Calculated properties

Al(CH3CH(CH2)CH3)2 adsorbed on Al/Cu-terminated θ-CuAl2(101) was studied in rev-vdW-DF2, where its closest Al(ads)–Cu(surf) contact equals 2.43 Å, its minimum Al(ads)-Al(surf) bond distance equals 2.96 Å, its Al–C bond length in the adsorbate equals 1.99 Å and its longest C–C bond in the adsorbed species equals 1.54 Å.